Simulation summary

[r2SCAN + SOC] calcium tungsten oxide Ca₂WO₅ in C2, mobile electrons: S at carrier concentration 1e+18 cm⁻³ and T = 900 K = -786 μV K⁻¹, S at carrier concentration 1e+19 cm⁻³ and T = 900 K = -588 μV K⁻¹, S at carrier concentration 1e+20 cm⁻³ and T = 900 K = -390 μV K⁻¹, S at carrier concentration 1e+21 cm⁻³ and T = 900 K = -194 μV K⁻¹
[r2SCAN + SOC] β-copper thiocyanate in P6₃mc, mobile electrons: S at carrier concentration 1e+18 cm⁻³ and T = 900 K = -764 μV K⁻¹, S at carrier concentration 1e+19 cm⁻³ and T = 900 K = -565 μV K⁻¹, S at carrier concentration 1e+20 cm⁻³ and T = 900 K = -367 μV K⁻¹, S at carrier concentration 1e+21 cm⁻³ and T = 900 K = -174 μV K⁻¹
[r2SCAN + SOC] double perovskite Ca₂TiSiO₆, p-type conduction: S at carrier concentration 1e+18 cm⁻³ and T = 900 K = 834 μV K⁻¹, S at carrier concentration 1e+19 cm⁻³ and T = 900 K = 636 μV K⁻¹, S at carrier concentration 1e+20 cm⁻³ and T = 900 K = 438 μV K⁻¹, S at carrier concentration 1e+21 cm⁻³ and T = 900 K = 243 μV K⁻¹
[HSE06 + SOC] lanthanum orthotellurate in P2₁2₁2₁, mobile electrons: S at carrier concentration 1e+18 cm⁻³ and T = 900 K = -580 μV K⁻¹, S at carrier concentration 1e+19 cm⁻³ and T = 900 K = -382 μV K⁻¹, S at carrier concentration 1e+20 cm⁻³ and T = 900 K = -194 μV K⁻¹, S at carrier concentration 1e+21 cm⁻³ and T = 900 K = -45 μV K⁻¹
[r2SCAN + SOC] Zn₄TeSe₃ in R3m, mobile electrons: S at carrier concentration 1e+18 cm⁻³ and T = 900 K = -372 μV K⁻¹, S at carrier concentration 1e+19 cm⁻³ and T = 900 K = -194 μV K⁻¹, S at carrier concentration 1e+20 cm⁻³ and T = 900 K = -68 μV K⁻¹
[r2SCAN + SOC] BaSi7N10 in Pc, holes: S at carrier concentration 1e+18 cm⁻³ and T = 900 K = 768 μV K⁻¹, S at carrier concentration 1e+19 cm⁻³ and T = 900 K = 569 μV K⁻¹, S at carrier concentration 1e+20 cm⁻³ and T = 900 K = 371 μV K⁻¹, S at carrier concentration 1e+21 cm⁻³ and T = 900 K = 174 μV K⁻¹
[r2SCAN + SOC] YBr3 in R-3, electrons: S at carrier concentration 1e+18 cm⁻³ and T = 900 K = -812 μV K⁻¹, S at carrier concentration 1e+19 cm⁻³ and T = 900 K = -613 μV K⁻¹, S at carrier concentration 1e+20 cm⁻³ and T = 900 K = -415 μV K⁻¹, S at carrier concentration 1e+21 cm⁻³ and T = 900 K = -215 μV K⁻¹
[r2SCAN + SOC] bismuth gallium sulfide BiGaS₃ in Ama2, p-type conduction: S at carrier concentration 1e+18 cm⁻³ and T = 900 K = 758 μV K⁻¹, S at carrier concentration 1e+19 cm⁻³ and T = 900 K = 560 μV K⁻¹, S at carrier concentration 1e+20 cm⁻³ and T = 900 K = 363 μV K⁻¹, S at carrier concentration 1e+21 cm⁻³ and T = 900 K = 172 μV K⁻¹
[r2SCAN + SOC] BiPdSbO₆ in P312, mobile electrons (remark: The undoped crystal's own electrons and holes change the coefficient by 10 μV/K or more up to 10¹⁸ per cm³ at 900 K, and the second set's often at heavier doping and lower temperature too. Those values hang on the gap, and on giving electrons and holes the same relaxation time. r2SCAN usually makes a gap too narrow. HSE06 gives these bands a gap of 1.62 eV): S at carrier concentration 1e+18 cm⁻³ and T = 900 K = -477 μV K⁻¹, S at carrier concentration 1e+19 cm⁻³ and T = 900 K = -381 μV K⁻¹, S at carrier concentration 1e+20 cm⁻³ and T = 900 K = -202 μV K⁻¹, S at carrier concentration 1e+21 cm⁻³ and T = 900 K = -101 μV K⁻¹
[r2SCAN + SOC] MoO2F2 in Pmc21, holes: S at carrier concentration 1e+18 cm⁻³ and T = 900 K = 728 μV K⁻¹, S at carrier concentration 1e+19 cm⁻³ and T = 900 K = 530 μV K⁻¹, S at carrier concentration 1e+20 cm⁻³ and T = 900 K = 331 μV K⁻¹, S at carrier concentration 1e+21 cm⁻³ and T = 900 K = 133 μV K⁻¹
[r2SCAN + SOC] Ba₂Ca₂Sb₂S in I4/mmm, mobile electrons (remark: The undoped crystal's own electrons and holes change the coefficient by 10 μV/K or more up to 10¹⁸ per cm³ at 900 K, and the second set's often at heavier doping and lower temperature too. Those values hang on the gap, and on giving electrons and holes the same relaxation time. r2SCAN usually makes a gap too narrow. HSE06 gives these bands a gap of 0.88 eV): S at carrier concentration 1e+18 cm⁻³ and T = 900 K = -335 μV K⁻¹, S at carrier concentration 1e+19 cm⁻³ and T = 900 K = -315 μV K⁻¹, S at carrier concentration 1e+20 cm⁻³ and T = 900 K = -146 μV K⁻¹
[HSE06 + SOC] SrLa₄Al₄TiO₁₅ in Cmmm, mobile electrons: S at carrier concentration 1e+18 cm⁻³ and T = 900 K = -768 μV K⁻¹, S at carrier concentration 1e+19 cm⁻³ and T = 900 K = -570 μV K⁻¹, S at carrier concentration 1e+20 cm⁻³ and T = 900 K = -371 μV K⁻¹, S at carrier concentration 1e+21 cm⁻³ and T = 900 K = -173 μV K⁻¹